According to harmonic transition-state theory on RPBE//rev-vdW-DF2, the reaction MoH2(EtCp)* → MoH2* + (EtCp)* on Mo(110) (remark: a much lower path may exist; DFT didn't follow the whole path) has a lg(k_fwd/s⁻¹) at 200 °C of -8.9, a lg(k_fwd/s⁻¹) at 300 °C of -5.1, a lg(k_fwd/s⁻¹) at 400 °C of -2.4 and a log10 kb (s⁻¹ per site, unit coverages) at 300 °C of -1.2.
According to harmonic transition-state theory on optB88-vdW//rev-vdW-DF2, the reaction CCHCHCHCC* → CCHCHCHC* + C* on Ir(211) (remark: the same calculation in rev-vdW-DF2 missed its lab check on barriers) has a lg(k_fwd/s⁻¹) at 200 °C of 6.4, a lg(k_fwd/s⁻¹) at 300 °C of 7.7, a lg(k_fwd/s⁻¹) at 400 °C of 8.7 and a log10 kb (s⁻¹ per site, unit coverages) at 300 °C of 5.4.
At the harmonic transition-state theory on RPBE//rev-vdW-DF2 level, the reaction Mo((CH3)3CN)2(NH)* → Mo((CH3)3CN)2* + NH* on Mo/N-terminated β-Mo2N(001) shows a lg(k_fwd/s⁻¹) at 200 °C of 1.5, a lg(k_fwd/s⁻¹) at 300 °C of 3.5 and a lg(k_fwd/s⁻¹) at 400 °C of 5.0.
At the harmonic transition-state theory on rev-vdW-DF2 level, the surface reaction CH₂CH(CH₂)O(ads) + O(ads) → CH₂CH(CH)O(ads) + OH(ads) on Rh(211) (remark: this method missed its lab check on barriers) shows a log10 of the forward rate constant in site⁻¹ s⁻¹ at 200 °C and unit coverages of 2.0, a log10 of the forward rate constant in site⁻¹ s⁻¹ at 300 °C and unit coverages of 3.9, a log10 of the forward rate constant in site⁻¹ s⁻¹ at 400 °C and unit coverages of 5.3 and a log10 kb (s⁻¹ per site, unit coverages) at 300 °C of -0.4.
At the harmonic transition-state theory on rev-vdW-DF2 level, splitting of chemisorbed CH₂NH into adsorbed CH₂N and a hydrogen adatom on Al-terminated Al₃Ti(110) (remark: this method missed its lab check on barriers) shows a lg(k_fwd/s⁻¹) at 200 °C of 7.0, a lg(k_fwd/s⁻¹) at 300 °C of 8.1, a lg(k_fwd/s⁻¹) at 400 °C of 8.9, a log10 kb (s⁻¹ per site, unit coverages) at 300 °C of 3.0 and a log10 of the probability of reaction per surface impingement from the gas at 300 °C of 0.0.
At the harmonic transition-state theory on optB88-vdW//rev-vdW-DF2 level, NO* → N* + O* on Co/Si-terminated CoSi₂(110) (remark: the same calculation in rev-vdW-DF2 missed its lab check on barriers) shows a lg(k_fwd/s⁻¹) at 200 °C of 11.6, a lg(k_fwd/s⁻¹) at 300 °C of 11.7, a lg(k_fwd/s⁻¹) at 400 °C of 11.7 and a log10 kb (s⁻¹ per site, unit coverages) at 300 °C of -14.1.
At the harmonic transition-state theory on r²SCAN+rVV10//rev-vdW-DF2 level, the reaction MoO2Br2* + SiCl3* → MoO2Br* + SiBrCl3* on Si-terminated hexagonal MoSi2(10-11) (remark: the same calculation in rev-vdW-DF2 missed its lab check on barriers; the surface itself rearranges; a lower path, on which other bonds change too, may exist; further bonds break past the saddle) shows a log10 of the forward rate constant in site⁻¹ s⁻¹ at 200 °C and unit coverages of 1.2, a log10 of the forward rate constant in site⁻¹ s⁻¹ at 300 °C and unit coverages of 3.2, a log10 of the forward rate constant in site⁻¹ s⁻¹ at 400 °C and unit coverages of 4.6 and a log10 kb (s⁻¹ per site, unit coverages) at 300 °C of 6.9.
According to harmonic transition-state theory on rev-vdW-DF2, the reaction IrI3* → IrI2* + I* on Si-terminated IrSi(011) (axes b < a < c) (remark: this method missed its lab check on barriers) has a lg(k_fwd/s⁻¹) at 200 °C of 8.2, a lg(k_fwd/s⁻¹) at 300 °C of 8.9, a lg(k_fwd/s⁻¹) at 400 °C of 9.4 and a log10 kb (s⁻¹ per site, unit coverages) at 300 °C of 5.0.
At the harmonic transition-state theory on RPBE//rev-vdW-DF2 level, the reaction cyclo[CCCHCHCH]* → CCHCHCHC* on Al/Ni-terminated NiAl(110) shows a lg(k_fwd/s⁻¹) at 200 °C of 5.2, a lg(k_fwd/s⁻¹) at 300 °C of 6.6, a lg(k_fwd/s⁻¹) at 400 °C of 7.5 and a 300 °C reverse rate constant, log10(k/s⁻¹) of 6.2.
According to harmonic transition-state theory on rev-vdW-DF2, the reaction HCO* → CO* + H* on Ru(10-11) (remark: this method missed its lab check on barriers) has a lg(k_fwd/s⁻¹) at 200 °C of 9.0, a lg(k_fwd/s⁻¹) at 300 °C of 9.8, a lg(k_fwd/s⁻¹) at 400 °C of 10.4 and a log10 kb (s⁻¹ per site, unit coverages) at 300 °C of 2.1.
According to harmonic transition-state theory on RPBE//rev-vdW-DF2, the reaction Ta((CH3)3CN)(N(CH3)2)3* → Ta((CH3)3CN)(N(CH3)2)2* + N(CH3)2* on Al-terminated Al3Ta(110) (remark: the reactant is unbound in this method, so this means little) has a lg(k_fwd/s⁻¹) at 200 °C of 9.3, a lg(k_fwd/s⁻¹) at 300 °C of 10.1 and a lg(k_fwd/s⁻¹) at 400 °C of 10.6.
At the harmonic transition-state theory on rev-vdW-DF2 level, the reaction Al(CH3)3Cl* + WOCl3* → Al(CH3)2Cl* + WO(CH3)Cl3* on W(110) (remark: this method missed its lab check on barriers; a bond is so stretched that an adsorbate may be little more than its pieces; the barrier may be far too high, as the path may not begin at the reactant's lowest pose; only an estimate, as no saddle converged; further bonds break past the saddle) shows a log10 of the forward rate constant in site⁻¹ s⁻¹ at 200 °C and unit coverages of -18.7, a log10 of the forward rate constant in site⁻¹ s⁻¹ at 300 °C and unit coverages of -12.9 and a log10 of the forward rate constant in site⁻¹ s⁻¹ at 400 °C and unit coverages of -8.8.
At the harmonic transition-state theory on rev-vdW-DF2 level, the reaction CCC* → C2* + C* on Al/Ir-terminated IrAl(110) (remark: this method missed its lab check on barriers) shows a lg(k_fwd/s⁻¹) at 200 °C of -0.5, a lg(k_fwd/s⁻¹) at 300 °C of 1.8, a lg(k_fwd/s⁻¹) at 400 °C of 3.5 and a log10 kb (s⁻¹ per site, unit coverages) at 300 °C of 0.5.
According to harmonic transition-state theory on RPBE//rev-vdW-DF2, CHOH* → CH* + OH* on Al/Sc-terminated Al₃Sc(111) has a lg(k_fwd/s⁻¹) at 200 °C of 9.4, a lg(k_fwd/s⁻¹) at 300 °C of 10.1, a lg(k_fwd/s⁻¹) at 400 °C of 10.6 and a log10 kb (s⁻¹ per site, unit coverages) at 300 °C of -0.9.
According to harmonic transition-state theory on optB88-vdW//rev-vdW-DF2, the reaction CH3N(CH2)CHCHN(CH2)CH2* → CH3N(CH)CHCHN(CH2)CH2* + H* on Ni-terminated δ-Ni2Si(100) (axes b < a < c) (remark: the same calculation in rev-vdW-DF2 missed its lab check on barriers) has a lg(k_fwd/s⁻¹) at 200 °C of 3.8, a lg(k_fwd/s⁻¹) at 300 °C of 5.4, a lg(k_fwd/s⁻¹) at 400 °C of 6.5 and a log10 kb (s⁻¹ per site, unit coverages) at 300 °C of 8.9.
According to harmonic transition-state theory on optB88-vdW//rev-vdW-DF2, the reaction CH3* → CH2* + H* on Al-terminated θ-CuAl2(001) precovered with 8.2 CH3 per nm² (1.46 nm² cell) (remark: the same calculation in rev-vdW-DF2 missed its lab check on clean surfaces' barriers; the surface itself rearranges; the layer rearranges into a higher form than its reference, and a lower one may exist) has a lg(k_fwd/s⁻¹) at 200 °C of -3.8, a lg(k_fwd/s⁻¹) at 300 °C of -0.8, a lg(k_fwd/s⁻¹) at 400 °C of 1.3 and a log10 kb (s⁻¹ per site, unit coverages) at 300 °C of -1.6.
At the harmonic transition-state theory on optB88-vdW//rev-vdW-DF2 level, the reaction Co(iPr-amd)2* + O* → Co(iPr-amd)* + CH3CH(CH3)NC(CH3)(O)NCH(CH3)CH3* on Co(0001) (iPr-amd: N,N'-diisopropylacetamidinate) (remark: the same calculation in rev-vdW-DF2 missed its lab check on barriers; the barrier may be far too high, as the path may not begin at the reactant's lowest pose; only an estimate, as no saddle converged) shows a log10 of the forward rate constant in site⁻¹ s⁻¹ at 200 °C and unit coverages of -21.5, a log10 of the forward rate constant in site⁻¹ s⁻¹ at 300 °C and unit coverages of -15.9, a log10 of the forward rate constant in site⁻¹ s⁻¹ at 400 °C and unit coverages of -11.9 and a log10 kb (s⁻¹ per site, unit coverages) at 300 °C of -5.8.
At the harmonic transition-state theory on optB88-vdW//rev-vdW-DF2 level, the reaction Me-amd* → CH3NC(CH3)NCH2* + H* on Ni/Si-terminated NiSi(111) (Me-amd: N,N'-dimethylacetamidinate) (remark: the same calculation in rev-vdW-DF2 missed its lab check on barriers) shows a lg(k_fwd/s⁻¹) at 200 °C of 0.1, a lg(k_fwd/s⁻¹) at 300 °C of 2.3, a lg(k_fwd/s⁻¹) at 400 °C of 3.9 and a log10 kb (s⁻¹ per site, unit coverages) at 300 °C of 0.6.
According to harmonic transition-state theory on RPBE//rev-vdW-DF2, the bond-breaking step that turns adsorbed HfBr₃ into adsorbed HfBr₂ plus bromine adatom on Hf/N-terminated HfN(100) (remark: the program warned about an electronic state) has a lg(k_fwd/s⁻¹) at 200 °C of 9.3, a lg(k_fwd/s⁻¹) at 300 °C of 9.9, a lg(k_fwd/s⁻¹) at 400 °C of 10.3 and a log10 kb (s⁻¹ per site, unit coverages) at 300 °C of 6.8.
At the harmonic transition-state theory on rev-vdW-DF2 level, the reaction cyclo[CH(Si)CHCHCHCH]* → (Cp)* + Si* on Si-terminated TiSi(210) (axes b < c < a) (remark: this method missed its lab check on barriers; the saddle has no imaginary mode on a rigid slab; the saddle is mainly another motion than the bond's breaking) shows a lg(k_fwd/s⁻¹) at 200 °C of 7.6, a lg(k_fwd/s⁻¹) at 300 °C of 8.5, a lg(k_fwd/s⁻¹) at 400 °C of 9.2 and a log10 kb (s⁻¹ per site, unit coverages) at 300 °C of 2.9.
According to harmonic transition-state theory on optB88-vdW//rev-vdW-DF2, CH₃CHCH_ad → CH₂CHCH_ad + H_ad on PtSi (011) (Si-terminated, axes b < a < c) (remark: the same calculation in rev-vdW-DF2 missed its lab check on barriers) has a lg(k_fwd/s⁻¹) at 200 °C of 4.1, a lg(k_fwd/s⁻¹) at 300 °C of 5.5, a lg(k_fwd/s⁻¹) at 400 °C of 6.4 and a log10 kb (s⁻¹ per site, unit coverages) at 300 °C of 0.6.
According to harmonic transition-state theory on optB88-vdW//rev-vdW-DF2, the reaction Ti(NH2)CpCl2* → TiCp(NH)Cl2* + H* on N/Ti-terminated TiN(100) (remark: the same calculation in rev-vdW-DF2 missed its lab check on barriers; further bonds break past the saddle) has a lg(k_fwd/s⁻¹) at 200 °C of 1.3, a lg(k_fwd/s⁻¹) at 300 °C of 3.4, a lg(k_fwd/s⁻¹) at 400 °C of 4.8 and a log10 kb (s⁻¹ per site, unit coverages) at 300 °C of 8.0.
According to harmonic transition-state theory on rev-vdW-DF2, the reaction C6H6* → CHCHCHCHCHCH* on Cu(111) (remark: this method missed its lab check on barriers) has a lg(k_fwd/s⁻¹) at 200 °C of -10.5, a lg(k_fwd/s⁻¹) at 300 °C of -6.7, a lg(k_fwd/s⁻¹) at 400 °C of -4.0, a 300 °C reverse rate constant, log10(k/s⁻¹) of 10.9 and a log10 of the probability of reaction per surface impingement from the gas at 300 °C of -17.1.
According to harmonic transition-state theory on rev-vdW-DF2, COH(ads) → OH(ads) + C(ads) on Al-terminated RuAl(100) (remark: this method missed its lab check on barriers) has a lg(k_fwd/s⁻¹) at 200 °C of 12.8, a lg(k_fwd/s⁻¹) at 300 °C of 12.9, a lg(k_fwd/s⁻¹) at 400 °C of 12.9 and a log10 kb (s⁻¹ per site, unit coverages) at 300 °C of -0.1.
At the harmonic transition-state theory on rev-vdW-DF2 level, the surface reaction NO(ads) → N(ads) + O(ads) on Si-terminated TaSi₂(10-12) (remark: this method missed its lab check on barriers; the surface itself rearranges) shows a lg(k_fwd/s⁻¹) at 200 °C of 10.1, a lg(k_fwd/s⁻¹) at 300 °C of 10.7, a lg(k_fwd/s⁻¹) at 400 °C of 11.0 and a log10 kb (s⁻¹ per site, unit coverages) at 300 °C of -18.3.
At the harmonic transition-state theory on rev-vdW-DF2 level, splitting of chemisorbed SiHI₃ into adsorbed SiI₃ and a hydrogen adatom on Si-terminated NiSi₂(111) (remark: this method missed its lab check on barriers) shows a lg(k_fwd/s⁻¹) at 200 °C of 8.9, a lg(k_fwd/s⁻¹) at 300 °C of 9.6, a lg(k_fwd/s⁻¹) at 400 °C of 10.2, a log10 kb (s⁻¹ per site, unit coverages) at 300 °C of 0.9 and a log10 of the probability of reaction per surface impingement from the gas at 300 °C of -2.1.
According to harmonic transition-state theory on RPBE//rev-vdW-DF2, the surface reaction CH₃C(CH)O(ads) + O(ads) → CH₃C(C)O(ads) + OH(ads) on Ni(111) has a log10 of the forward rate constant in site⁻¹ s⁻¹ at 200 °C and unit coverages of -0.6, a log10 of the forward rate constant in site⁻¹ s⁻¹ at 300 °C and unit coverages of 1.8, a log10 of the forward rate constant in site⁻¹ s⁻¹ at 400 °C and unit coverages of 3.5 and a log10 kb (s⁻¹ per site, unit coverages) at 300 °C of 3.4.
According to harmonic transition-state theory on r²SCAN+rVV10//rev-vdW-DF2, the reaction CH3O* → CH3* + O* on Ru/Si-terminated CsCl-type RuSi(110) (remark: the same calculation in rev-vdW-DF2 missed its lab check on barriers; the program warned about an electronic state) has a lg(k_fwd/s⁻¹) at 200 °C of -0.6, a lg(k_fwd/s⁻¹) at 300 °C of 1.8, a lg(k_fwd/s⁻¹) at 400 °C of 3.6 and a log10 kb (s⁻¹ per site, unit coverages) at 300 °C of -1.7.
According to harmonic transition-state theory on rev-vdW-DF2, Ta(NH₃)Cl₄* decomposition to TaCl₄* and NH₃* over the N-terminated (10-11) facet of epsilon-TaN (remark: this method missed its lab check on barriers) has a lg(k_fwd/s⁻¹) at 200 °C of 2.9, a lg(k_fwd/s⁻¹) at 300 °C of 4.7, a lg(k_fwd/s⁻¹) at 400 °C of 6.1 and a log10 kb (s⁻¹ per site, unit coverages) at 300 °C of -3.5.
At the harmonic transition-state theory on rev-vdW-DF2 level, the reaction ZrCl2* + H* → ZrCl* + HCl* on Si-terminated ZrSi2(021) (axes c < a < b) (remark: this method missed its lab check on barriers) shows a log10 of the forward rate constant in site⁻¹ s⁻¹ at 200 °C and unit coverages of -8.4, a log10 of the forward rate constant in site⁻¹ s⁻¹ at 300 °C and unit coverages of -4.5, a log10 of the forward rate constant in site⁻¹ s⁻¹ at 400 °C and unit coverages of -1.8 and a log10 kb (s⁻¹ per site, unit coverages) at 300 °C of 12.7.
At the harmonic transition-state theory on optB88-vdW//rev-vdW-DF2 level, the reaction Al(CH3CH(CH2)CH3)2* → Al(CH3CH(CH2)CH3)* + CH3CH(CH2)CH3* on Al/Co-terminated CoAl(110) (remark: the same calculation in rev-vdW-DF2 missed its lab check on barriers) shows a lg(k_fwd/s⁻¹) at 200 °C of 9.0, a lg(k_fwd/s⁻¹) at 300 °C of 9.7, a lg(k_fwd/s⁻¹) at 400 °C of 10.2 and a log10 kb (s⁻¹ per site, unit coverages) at 300 °C of 8.0.